Simulation summary

Cu2B2SeS3 (C2) / TASK / calculated band gap 2.17 eV
orthorhombic HoPdGa (Pnma) / GGA-PBEsol / formation energy -0.93 eV/atom
O3-NaCrO2 / r2SCAN+U with the gap of HSE06, with independent particles / film's extinction coefficient k at 248 nm 0.02 / film's refractive index n at 248 nm 2.37
rhombohedral ZnAlAsS (R3m) / HSEsol / calculated band gap 2.17 eV